Q: What does DFT (LDA) give for the neutral F_i defect in trigonal ZrSSe in P3m1 (pure-element reservoirs, 27-atom supercell) (remark: doubtful: it includes the strain energy of another functional's geometry)?
A: The formation energy E_f is -2.4 eV.

Q: What does PBE+D3(BJ) give for the neutral O_i defect in pyrite-type CdSe2 in Pa-3 (24-atom host supercell, Se-rich regime) (remark: doubtful: it includes the strain energy of another functional's geometry)?
A: The formation energy E_f is 0.1 eV.

Task: estimate the revPBE result for a neutral Ta-on-Nb antisite (site 1 of 3) in TaNb5N6 in Pmm2 (24-atom cell, from the pure elements) (remark: doubtful: it includes the strain energy of another functional's geometry).
Answer: formation energy E_f 0.1 eV

Task: estimate the PET-OMat-S (machine-learned potential) result for a neutral Se-on-S antisite (6-fold site) in a sheet of Sc4S3Se3 (20-atom cell, from the pure elements).
Answer: formation energy E_f 0.3 eV

Task: estimate the PET-OMAD-S (machine-learned potential) result for neutral antisite vanadium on the tantalum sublattice in cubic TaV4Mo in F-43m (pure-element reservoirs, 24-atom supercell).
Answer: formation energy E_f 0.7 eV

Q: What does DFT-PBE give for the neutral V_As defect (site 2 of 7) in triclinic In6AlAs7 in P1 (pure-element reservoirs, 28-atom supercell) (remark: doubtful: it includes the strain energy of another functional's geometry)?
A: The formation energy E_f is 2.0 eV.

Q: What does SevenNet-0 (machine-learned potential) give for the neutral V_Cd defect in defect chalcopyrite CdGa2Te4 in I-4 (pure-element reservoirs, 35-atom supercell)?
A: The formation energy E_f is 1.5 eV.

Q: What does LAK give for the neutral Cd_i defect in trigonal Cd3S2Se in P3m1 (pure-element reservoirs, 24-atom supercell) (remark: doubtful: it includes the strain energy of another functional's geometry)?
A: The formation energy E_f is 3.1 eV.